DFT results

Q: What does DFT (PBE) give for orthorhombic Hf2ZrGeO8 (space group Pmm2)?
A: The atomic volume is 11 Å3/atom.